First-principles data

P substituting for Al at the Σ5 (310)[001] symmetric tilt grain boundary in L12 Al3Sc, substituting for Al 2.2 Å from the boundary plane, one solute atom per 1.06 nm²; r2SCAN meta-GGA (remark: not checked against measurements); E_seg vs. substitutional solute in bulk Al3Sc (E_seg < 0: segregation favored) -0.81 eV